{"compound": "O-deficient t-ZrO₂ (P42/nmc) with 3.12% of O sites vacant and uncompensated", "system": "in its most stable orientation for a coherent match to the (111) plane of the polar polymorph under 0% biaxial strain, Zr₃₂O₆₂ supercell", "method": "PBEsol", "remark": "not checked against measurements", "mean electronic dielectric constant": 6.17}
{"compound": "tetragonal P42/nmc phase of ZrO₂ with Ge on 3.12% of the cation sublattice and charge-uncompensated vacancies on 3.12% of the O sublattice", "system": "zero stress, one Zr₃₁GeO₆₂ special quasirandom structure (SQS)", "method": "r2SCAN", "remark": "not checked against measurements", "mean electronic dielectric constant": 5.45}
{"compound": "monoclinic (P21/c) ZrO₂ with La on 3.12% and Gd on 3.12% of cation sites and compensating vacancies on 1.56% of O sites", "system": "zero stress, one Zr₃₀LaGdO₆₃ special quasirandom structure (SQS)", "method": "r2SCAN", "remark": "not checked against measurements", "mean electronic dielectric constant": 4.80}
{"compound": "tetragonal polymorph of Hf₀.₅Zr₀.₅O₂ (P42/nmc) with silicon replacing 6.25% of the host cations", "system": "zero stress, one Hf₁₅Zr₁₅Si₂O₆₄ special quasirandom structure (SQS)", "method": "r2SCAN", "remark": "not checked against measurements; the tetragonal cell is distorted, and is tetragonal only on average; the cell is held, and may deform if free", "mean electronic dielectric constant": 4.78}
{"compound": "tetragonal polymorph of Hf₀.₅Zr₀.₅O₂ (P42/nmc) with cerium replacing 12.5% of the host cations", "system": "zero stress, one Hf₁₄Zr₁₄Ce₄O₆₄ special quasirandom structure (SQS)", "method": "LDA", "remark": "not checked against measurements", "mean electronic dielectric constant": 5.76}
{"compound": "charge-compensated Gd-doped tetragonal Hf₀.₅Zr₀.₅O₂ (P42/nmc) with Gd on 6.25% of cation sites and vacancies on 1.56% of O sites", "system": "coherent with the (001) plane of the polar phase at +1% biaxial strain, in its own most stable orientation, one SQS supercell (Hf₁₅Zr₁₅Gd₂O₆₃)", "method": "PBEsol", "remark": "not checked against measurements; the tetragonal cell is distorted, and is tetragonal only on average", "mean electronic dielectric constant": 5.20}
{"compound": "Hf₀.₅Zr₀.₅O₂ with the monoclinic P21/c structure, Er acceptors on 12.5% of the cation sublattice, O-site vacancies (3.12%) providing charge compensation", "system": "zero stress, one Hf₁₄Zr₁₄Er₄O₆₂ special quasirandom structure (SQS)", "method": "HSE06", "remark": "not checked against measurements", "mean electronic dielectric constant": 4.26}
{"compound": "tetragonal (P42/nmc) ZrO2 with Y on 12.5% of the cation sites and W on 6.25% of the cation sites", "system": "stress-free, one quasi-random Zr26Y4W2O64 cell", "method": "PBEsol", "remark": "not checked against measurements; the tetragonal cell is distorted, and is tetragonal only on average", "mean electronic dielectric constant": 5.50}
{"compound": "t-phase (P42/nmc) ZrO₂ with Ga and Sc dopants on 3.12% and 3.12% of the cation sites and compensating vacancies on 1.56% of the O sublattice", "system": "zero stress, one Zr₃₀GaScO₆₃ special quasirandom structure (SQS)", "method": "HSE06", "remark": "not checked against measurements", "mean electronic dielectric constant": 4.68}
{"compound": "Ca+Ta co-substituted ZrO₂ with the tetragonal P42/nmc structure (cation-site fractions: 3.12% Ca, 6.25% Ta)", "system": "zero stress, one Zr₂₉Ta₂CaO₆₄ special quasirandom structure (SQS)", "method": "PBEsol", "remark": "not checked against measurements", "mean electronic dielectric constant": 5.57}
{"compound": "t-phase (P42/nmc) ZrO₂ with Al and Si dopants on 6.25% and 3.12% of the cation sites and compensating vacancies on 1.56% of the O sublattice", "system": "zero stress, one Zr₂₉Al₂SiO₆₃ special quasirandom structure (SQS)", "method": "r2SCAN", "remark": "not checked against measurements; the tetragonal cell is distorted, and is tetragonal only on average; the cell is held, and may deform if free", "mean electronic dielectric constant": 4.87}
{"compound": "Al+Ta co-substituted ZrO₂ with the tetragonal P42/nmc structure (cation-site fractions: 6.25% Al, 6.25% Ta)", "system": "zero stress, one Zr₂₈Al₂Ta₂O₆₄ special quasirandom structure (SQS)", "method": "r2SCAN+rVV10", "remark": "not checked against measurements; the tetragonal cell is distorted, and is tetragonal only on average; the cell is held, and may deform if free", "mean electronic dielectric constant": 4.99}
{"compound": "t-phase ZrO₂ (space group P42/nmc)", "system": "epitaxial constraint: polar phase (011), biaxial strain +3%, orientation chosen by lowest energy for this phase", "method": "r2SCAN+rVV10", "remark": "not checked against measurements; the tetragonal cell is distorted, and is tetragonal only on average", "mean electronic dielectric constant": 4.99}
{"compound": "ZrO₂ with the monoclinic P21/c structure, Sc acceptors on 6.25% of the cation sublattice, O-site vacancies (1.56%) providing charge compensation", "system": "zero stress, one Zr₃₀Sc₂O₆₃ special quasirandom structure (SQS)", "method": "PBEsol", "remark": "not checked against measurements", "mean electronic dielectric constant": 5.24}
{"compound": "t-phase (P42/nmc) Hf₀.₅Zr₀.₅O₂ with La and Ga dopants on 6.25% and 6.25% of the cation sites and compensating vacancies on 3.12% of the O sublattice", "system": "zero stress, one Hf₁₄Zr₁₄La₂Ga₂O₆₂ special quasirandom structure (SQS)", "method": "PBEsol", "remark": "not checked against measurements; the tetragonal cell is distorted, and is tetragonal only on average; the cell is held, and may deform if free", "mean electronic dielectric constant": 5.24}
{"compound": "P21/c ZrO₂ with 6.25% of the cations replaced by Si", "system": "zero stress, one Zr₃₀Si₂O₆₄ special quasirandom structure (SQS)", "method": "r2SCAN", "remark": "not checked against measurements", "mean electronic dielectric constant": 4.73}
{"compound": "tetragonal polymorph of Hf₀.₅Zr₀.₅O₂ (P42/nmc) with carbon replacing 6.25% of the host cations", "system": "zero stress, one Hf₁₅Zr₁₅C₂O₆₄ special quasirandom structure (SQS)", "method": "LDA", "remark": "not checked against measurements; the tetragonal cell is distorted, and is tetragonal only on average", "mean electronic dielectric constant": 5.17}
{"compound": "monoclinic (P21/c) HfO2 with In on 12.5% of the cation sites and Ta on 12.5% of the cation sites", "system": "stress-free, one quasi-random Hf24In4Ta4O64 cell", "method": "r2SCAN", "remark": "not checked against measurements", "mean electronic dielectric constant": 4.64}
{"compound": "Sc+P co-substituted Hf₀.₅Zr₀.₅O₂ with the tetragonal P42/nmc structure (cation-site fractions: 3.12% Sc, 3.12% P)", "system": "zero stress, one Hf₁₅Zr₁₅ScPO₆₄ special quasirandom structure (SQS)", "method": "r2SCAN+rVV10", "remark": "not checked against measurements", "mean electronic dielectric constant": 4.86}
{"compound": "P21/c HfO₂ with 9.38% of the cations replaced by Ti", "system": "zero stress, one Hf₂₉Ti₃O₆₄ special quasirandom structure (SQS)", "method": "LDA", "remark": "not checked against measurements", "mean electronic dielectric constant": 5.20}
{"compound": "tetragonal (P42/nmc) HfO2 with uncompensated vacancies on 1.56% of the O sites", "system": "clamped to the polar phase's (111) plane at 0% biaxial strain, in its own lowest orientation, Hf32O63 cell", "method": "LDA", "remark": "not checked against measurements", "mean electronic dielectric constant": 5.41}
{"compound": "polar orthorhombic (Pca21) Hf₀.₅Zr₀.₅O₂ with Co on 9.38% of the cation sites and compensating vacancies on 4.69% of the O sites", "system": "zero stress, one Zr₁₅Hf₁₄Co₃O₆₁ special quasirandom structure (SQS)", "method": "r2SCAN+rVV10", "remark": "not checked against measurements", "mean electronic dielectric constant": 4.87}
{"compound": "monoclinic (P21/c) ZrO₂ with La on 6.25% and Al on 6.25% of cation sites and compensating vacancies on 3.12% of O sites", "system": "zero stress, one Zr₂₈La₂Al₂O₆₂ special quasirandom structure (SQS)", "method": "r2SCAN+rVV10", "remark": "not checked against measurements", "mean electronic dielectric constant": 4.76}
{"compound": "P21/c-phase HfO₂ with 3.12% of the cation sites taken by Ta and 1.56% of the anion sites taken by N", "system": "zero stress, one Hf₃₁TaO₆₃N special quasirandom structure (SQS)", "method": "r2SCAN+rVV10", "remark": "not checked against measurements", "mean electronic dielectric constant": 4.66}
{"compound": "polar orthorhombic (Pca21) HfO2 with Dy on 6.25% of the cation sites and compensating vacancies on 1.56% of the O sites", "system": "stress-free, one quasi-random Hf30Dy2O63 cell", "method": "LDA", "remark": "not checked against measurements", "mean electronic dielectric constant": 5.10}
{"compound": "charge-compensated Gd-doped tetragonal ZrO₂ (P42/nmc) with Gd on 6.25% of cation sites and vacancies on 1.56% of O sites", "system": "zero stress, one Zr₃₀Gd₂O₆₃ special quasirandom structure (SQS)", "method": "PBEsol", "remark": "not checked against measurements", "mean electronic dielectric constant": 5.52}
{"compound": "charge-compensated Al-doped tetragonal ZrO₂ (P42/nmc) with Al on 18.8% of cation sites and vacancies on 4.69% of O sites", "system": "zero stress, one Zr₂₆Al₆O₆₁ special quasirandom structure (SQS)", "method": "PBEsol", "remark": "not checked against measurements; the tetragonal cell is distorted, and is tetragonal only on average", "mean electronic dielectric constant": 5.06}
{"compound": "polar orthorhombic (Pca21) Hf₀.₇₅Zr₀.₂₅O₂ with Sr on 3.12% of the cation sites and compensating vacancies on 1.56% of the O sites", "system": "zero stress, one Hf₂₃Zr₈SrO₆₃ special quasirandom structure (SQS)", "method": "HSE06", "remark": "not checked against measurements", "mean electronic dielectric constant": 4.43}
{"compound": "tetragonal (P42/nmc) ZrO2 with Si on 6.25% of the cation sites and Ti on 6.25% of the cation sites", "system": "stress-free, one quasi-random Zr28Si2Ti2O64 cell", "method": "r2SCAN", "remark": "not checked against measurements; the tetragonal cell is distorted, and is tetragonal only on average; the cell is held, and may deform if free", "mean electronic dielectric constant": 5.03}
{"compound": "monoclinic (P21/c) ZrO2 with Ta on 12.5% of the cation sites and N on 6.25% of the anion sites", "system": "stress-free, one quasi-random Zr28Ta4O60N4 cell", "method": "r2SCAN", "remark": "not checked against measurements", "mean electronic dielectric constant": 5.18}
{"compound": "monoclinic (P21/c) ZrO₂ with Al on 6.25% and Ce on 3.12% of cation sites and compensating vacancies on 1.56% of O sites", "system": "zero stress, one Zr₂₉Al₂CeO₆₃ special quasirandom structure (SQS)", "method": "PBEsol", "remark": "not checked against measurements", "mean electronic dielectric constant": 5.28}
{"compound": "t-phase Hf₀.₅Zr₀.₅O₂ (space group P42/nmc)", "system": "coherent with the (111) plane of the polar phase at -3% biaxial strain, in its own most stable orientation, one SQS supercell (Hf₁₆Zr₁₆O₆₄)", "method": "r2SCAN+rVV10", "remark": "not checked against measurements; the tetragonal cell is distorted, and is tetragonal only on average", "mean electronic dielectric constant": 4.70}